First-principles data

r²SCAN+U+rVV10 gives NaCrF$_{6}$ (No. 2) a bulk modulus K of 19 GPa. G₀W₀@r²SCAN predicts that Rb$_{4}$Y$_{2}$ZnHfO$_{8}$ (No. 64) has a quasi-particle gap from single-shot GW of 5.23 eV.